DFT results

Crystal, Symmetry, System, Theory, Remark, "Equilibrium activation energy for diffusion by the W vacancy mechanism, relative to its most stable site (W-rich limit) [eV]", "Q (V_W mechanism, equilibrium, Si-rich, from the most stable site) [eV]"
WSi2, I4/mmm, "dissolved Re, rich limits set by the pure elements or spontaneous vacancies, ignoring other compounds", optB86b-vdW on r2SCAN geometries, the same calculation in r2SCAN missed its lab check; may not be converged with the cell's size; this route is in doubt, 9.40, 8.48